Compound & Space group & Theory & Remark & Mixing energy relative to Hf$_2$ZrTiO$_8$ and Nb$_2$ZrTiO$_8$ in the Pm structure [meV per atom] \\
\hline
HfNbZrTiO8 & Pm & PBE+U & doubtful: it includes the strain energy of another functional's geometry & -39.07 \\